{"compound": "Rh interstitial in a-Ta₃N₅", "system": "charge +3, mean over cells", "method": "r²SCAN", "remark": "not checked against measurements; a learned potential made the glass; charge or spin leaves the guest in some cells; a lower path may be missing", "barrier to migrate 10 Å from its lowest site [eV]": 3.00}
{"compound": "cubic Al₂Pt", "space_group": "Fm3̄m, cubic", "system": "randomly distributed Pt_Al substitutional defects, 5.8 per 100 lattice sites, or 9% of the Al sites", "method": "LDA on PBEsol geometries", "density of states at the Fermi level [states/(eV atom)]": 0.42}
{"compound": "In₀.₅Ga₀.₅As (110) surface, bare before adsorption, with 16.5 × 10¹⁴ Cl atoms/cm² adsorbed", "system": "removal of one surface atom as In(g), 1.46 nm² cell", "method": "RPBE//r2SCAN+rVV10", "remark": "not checked against measurements; a rebuilt layer, which a real surface needn't reach; an upper bound; the alloy is an ordered stand-in", "removal energy (at the easiest site found, with any ligands taken from the surface) [eV]": 3.17}
{"compound": "Be-substituted GaAlAs₂ (P-4m2, 6.25% of Ga atoms replaced, dopant density 6.8×10²⁰ cm⁻³)", "system": "ordered alloy, periodic array of neutral dopants, at the undoped r2SCAN lattice, no spin-orbit coupling", "method": "r²SCAN", "remark": "the same calculation in HSE06 missed its lab check", "rise of the absorption edge [eV]": 0.285, "optical effective mass of the holes [m_e]": 0.489, "unscreened plasma energy [eV]": 1.39}
{"compound": "A-type La₂O₃", "system": "Ti replacing La (Ti_La), net spin 1 μB at charge +2 and 0 μB at charge +1", "method": "r²SCAN", "remark": "one charge would lose its carrier to a band", "mass-weighted displacement ΔQ between the charge states (+2/+1) [amu^½ Å]": 2.94, "largest displacement of an atom between the charge states (+2/+1) [Å]": 0.13}
{"compound": "α-cristobalite SiO2(101) with 4.9 single silanols per nm²", "system": "band of the rock of CH3 bonded to Si (the highest in wavenumber of 3 such; 3 modes per cell) at the reacting site before the step O-SiMe3* + ZrCl4 → O-ZrCl3* + SiMe3Cl (earlier: SiMe3(NMe2) binds at O-H and loses NMe2 as HNMe2), 1.6 nm² cell", "method": "rev-vdW-DF2", "remark": "not checked against measurements", "infrared intensity (per cell, field normal to the surface) [km/mol]": 24}
{"compound": "initially bare Mo(110), then modified (added Cl: 4.8 per nm²)", "system": "recoil ejection of MoCl from the surface, kick along the outward normal to the group MoCl as a whole with ligands that it shared with its neighbours, which has 10 Mo-Mo, 1 Mo-Cl and 2 Cl-Mo bonds to the surface and whose Mo lies 1.82 Å below the highest atom, 0.84 nm² cell at 0 K", "method": "r2SCAN+rVV10 on r2SCAN geometries", "remark": "the same calculation in r2SCAN missed its lab check on differences between elements' cohesive energies", "frozen-atom removal energy (to take neutral MoCl far away with every atom frozen) [eV]": 8.81}
{"compound": "monoclinic HfO₂", "system": "N-Sc pair (N_O–Sc_Hf), charge -1, spin 1/2, on the O site with 4 Hf at a mean 2.20 Å, about C1 symmetry, nucleus: Hf with 6 O at 2.03 to 2.29 Å and 1 N at 2.13 Å, 2.13 Å from the atom with the most spin", "method": "PBEsol on HSE06 geometries", "remark": "this charge is never the stable one; the isotropic part lacks core polarization", "isotropic ¹⁷⁷Hf hyperfine coupling a [MHz]": -13.6, "axial ¹⁷⁷Hf hyperfine coupling b (A∥ = a + 2b) [MHz]": 0.85}
{"compound": "cubic Y2O3", "space_group": "Ia-3", "system": "Si on Y's site next to a vacancy of O, charge -3, C1 symmetry, local vibrational mode: the only one, mainly a stretch of O-Si", "method": "PBEsol at r2SCAN's lattice", "remark": "its lab check passed, but had no case like this", "harmonic wavenumber [cm-1]": 693}
{"compound": "hexagonal MoP", "space_group": "P6̄m2, hexagonal", "system": "zinc impurity atoms dissolved, rich limits set by the pure elements or spontaneous vacancies, ignoring other compounds", "method": "optB86b-vdW on r2SCAN geometries", "remark": "not checked against measurements", "equilibrium activation energy of diffusion as an interstitial, from its most stable site (Mo-rich) [eV]": 5.34, "equilibrium activation energy of diffusion as an interstitial, from its most stable site (P-rich) [eV]": 4.67}
{"compound": "reaction Rh(C2H4)2(acac)* → Rh(C2H4)(acac)* + C2H4* on Rh(211) precovered with 5.6 CH3 per nm²", "system": "1.78 nm² cell, acac: acetylacetonate", "method": "r2SCAN+rVV10//rev-vdW-DF2", "remark": "the same calculation in rev-vdW-DF2 missed its lab check on clean surfaces' barriers; DFT didn't follow the whole path; the slab's lower magnetic state isn't used", "activation barrier from the adsorbed reactant [eV]": 0.36, "energy of the transition state relative to the gas-phase reactant [eV]": -1.21}
{"compound": "sinoite (Si₂N₂O)", "system": "Fe replacing Si (Fe_Si), net spin 4 μB at charge 0 and 5 μB at charge -1", "method": "HSE06", "mass-weighted displacement ΔQ between the charge states (0/-1) [amu^½ Å]": 1.50, "largest displacement of an atom between the charge states (0/-1) [Å]": 0.16}